Simulation summary

In-Ga-Zn oxide (amorphous, 2:1:2 metal atomic ratio), O atom (bonded to 1 In, 1 Ga and 1 Zn; 3.22 Å from the defect) at an O vacancy (charge +2; the missing O was bonded to 1 In and 3 Zn; nearest metals Zn at 1.9 Å, Zn at 2.4 Å, Zn at 2.4 Å, In at 2.6 Å and Zn at 3.1 Å) / r²SCAN (remark: such values missed their lab check; a learned potential made the glass) / ¹⁷O quadrupolar coupling constant C_Q 4.81 MHz / asymmetry parameter η of the electric field gradient tensor 0.68
In-Ga-Zn oxide (amorphous, 3:2:1 metal atomic ratio), O atom (bonded to 3 In and 1 Ga at 1.86 to 2.32 Å), no defects, quench #6 / r2SCAN with semicore states (remark: such values missed their lab check; a learned potential made the glass) / ¹⁷O quadrupolar coupling constant C_Q -3.59 MHz